{"formula": "AgIn₄I₅", "sg": "R-3m", "xc": "PBEsol0", "elastic stiffness constant C33 [GPa]": 28.34, "elastic stiffness constant C44 [GPa]": 12.84, "ν (Hill average)": 0.392, "longitudinal acoustic velocity (polycrystalline average) [km s⁻¹]": 2.259, "v_t (polycrystal) [km s⁻¹]": 0.951, "Debye characteristic temperature from elastic data [K]": 95.96}
{"formula": "Ca₄SbSe₂Cl", "sg": "I4/mmm", "case": "in the Ca₄AsSe₂Cl lattice", "xc": "r²SCAN", "elastic stiffness constant C33 [GPa]": 99.19, "elastic stiffness constant C44 [GPa]": 23.30, "ν (Hill average)": 0.248, "longitudinal acoustic velocity (polycrystalline average) [km s⁻¹]": 5.112, "v_t (polycrystal) [km s⁻¹]": 2.959, "Debye characteristic temperature from elastic data [K]": 329.4}
{"formula": "CdTe", "sg": "R-3m", "experiment": "CdTe (F-43m): Poisson's ratio 0.4", "xc": "HSE06+D3", "elastic stiffness constant C33 [GPa]": 22.02, "elastic stiffness constant C44 [GPa]": 7.84, "ν (Hill average)": 0.261}
{"formula": "Ti₃Ru₂Al", "sg": "P4/mmm", "xc": "r²SCAN", "elastic stiffness constant C33 [GPa]": 210.5, "elastic stiffness constant C44 [GPa]": 102.9, "ν (Hill average)": 0.297, "longitudinal acoustic velocity (polycrystalline average) [km s⁻¹]": 6.515, "v_t (polycrystal) [km s⁻¹]": 3.502, "Debye characteristic temperature from elastic data [K]": 473.2}
{"formula": "TiWS2Se2", "sg": "P-3m1", "xc": "r²SCAN+rVV10", "elastic stiffness constant C33 [GPa]": 49.00, "elastic stiffness constant C44 [GPa]": 18.35, "ν (Hill average)": 0.199}
{"formula": "La2NOCl", "sg": "P3m1", "case": "on the lattice of Ac2NOCl", "xc": "r²SCAN", "elastic stiffness constant C33 [GPa]": 51.31, "elastic stiffness constant C44 [GPa]": 17.22, "ν (Hill average)": 0.238, "longitudinal acoustic velocity (polycrystalline average) [km s⁻¹]": 3.581, "v_t (polycrystal) [km s⁻¹]": 2.099, "Debye characteristic temperature from elastic data [K]": 242.2}
{"formula": "V₂WCr₂", "sg": "R-3m", "xc": "GGA-PBEsol", "elastic stiffness constant C33 [GPa]": 338.5, "elastic stiffness constant C44 [GPa]": 117.6, "ν (Hill average)": 0.334, "longitudinal acoustic velocity (polycrystalline average) [km s⁻¹]": 6.094, "v_t (polycrystal) [km s⁻¹]": 3.043, "Debye characteristic temperature from elastic data [K]": 435.3}
{"formula": "Sc₃Ir₂Ag₃", "sg": "P-62m", "xc": "r²SCAN", "elastic stiffness constant C33 [GPa]": 155.8, "elastic stiffness constant C44 [GPa]": 47.01, "ν (Hill average)": 0.324, "longitudinal acoustic velocity (polycrystalline average) [km s⁻¹]": 4.281, "v_t (polycrystal) [km s⁻¹]": 2.186, "Debye characteristic temperature from elastic data [K]": 276.4}
{"formula": "V₈Ge", "sg": "I4/mmm", "xc": "GGA-PBEsol", "elastic stiffness constant C33 [GPa]": 274.6, "elastic stiffness constant C44 [GPa]": 54.56, "ν (Hill average)": 0.414}
{"formula": "Ba₂AlO₄", "sg": "I4/mmm", "xc": "HSE", "elastic stiffness constant C33 [GPa]": 150.7, "elastic stiffness constant C44 [GPa]": 40.05, "ν (Hill average)": 0.281, "longitudinal acoustic velocity (polycrystalline average) [km s⁻¹]": 5.167, "v_t (polycrystal) [km s⁻¹]": 2.854, "Debye characteristic temperature from elastic data [K]": 387.6}
{"formula": "Li₂TlAsS₄", "sg": "I-42m", "xc": "GGA-PBEsol", "elastic stiffness constant C33 [GPa]": 33.88, "elastic stiffness constant C44 [GPa]": 11.77, "optical transition energy (median) [eV]": 4.872, "ν (Hill average)": 0.301, "longitudinal acoustic velocity (polycrystalline average) [km s⁻¹]": 3.523, "v_t (polycrystal) [km s⁻¹]": 1.880}
{"formula": "GeSi4C5", "sg": "P3m1", "case": "on the lattice of SnSi4C5", "xc": "r²SCAN", "elastic stiffness constant C33 [GPa]": 446.1, "elastic stiffness constant C44 [GPa]": 152.6, "ν (Hill average)": 0.104, "longitudinal acoustic velocity (polycrystalline average) [km s⁻¹]": 10.57, "v_t (polycrystal) [km s⁻¹]": 7.027, "Debye characteristic temperature from elastic data [K]": 1016}
{"formula": "Ba6Bi3N2", "sg": "I4/mmm", "xc": "r²SCAN", "elastic stiffness constant C33 [GPa]": 44.71, "elastic stiffness constant C44 [GPa]": 9.96, "ν (Hill average)": 0.354, "longitudinal acoustic velocity (polycrystalline average) [km s⁻¹]": 2.685, "v_t (polycrystal) [km s⁻¹]": 1.277, "Debye characteristic temperature from elastic data [K]": 127.5}
{"formula": "Zr₃PtNiZnAl₃", "sg": "P-6", "xc": "GGA-PBEsol", "elastic stiffness constant C33 [GPa]": 189.0, "elastic stiffness constant C44 [GPa]": 106.7, "ν (Hill average)": 0.285, "longitudinal acoustic velocity (polycrystalline average) [km s⁻¹]": 5.654, "v_t (polycrystal) [km s⁻¹]": 3.102, "Debye characteristic temperature from elastic data [K]": 403.0}
{"formula": "magnesium monosulfide", "sg": "P6₃mc", "case": "P63mc before relaxation", "xc": "GGA-PBEsol", "elastic stiffness constant C33 [GPa]": 93.85, "elastic stiffness constant C44 [GPa]": 15.95, "ν (Hill average)": 0.359, "longitudinal acoustic velocity (polycrystalline average) [km s⁻¹]": 6.310, "v_t (polycrystal) [km s⁻¹]": 2.961, "Debye characteristic temperature from elastic data [K]": 351.3}
{"formula": "Co₂Ga₂Sn", "sg": "P-3m1", "xc": "r²SCAN", "elastic stiffness constant C33 [GPa]": 293.9, "elastic stiffness constant C44 [GPa]": 53.23, "ν (Hill average)": 0.305, "longitudinal acoustic velocity (polycrystalline average) [km s⁻¹]": 5.231, "v_t (polycrystal) [km s⁻¹]": 2.768, "Debye characteristic temperature from elastic data [K]": 375.5}